Calculated properties

Crystal; Case; Functional; Remark; O 1s BE (vs. E_vac of the adsorbate-free surface, one-point calibration to experiment) [eV]; XPS chemical shift of O 1s from the substrate component [eV]
bare monoclinic HfO2(001); "surface O atom (bonded to 2 Hf, and to Si of the adsorbate; 0.1 Å below the adsorbate-free surface's top heavy atom) beside intact adsorbed trisilylamine, coverage 0.95 per nm²"; HSE06 ΔSCF on r2SCAN+rVV10 geometries; "its lab check passed, but had no case like this; the surface is metastable, as it has a lower form; at best metastable, as a reacted form is lower; a bond of the surface opens"; 536.82; 0.78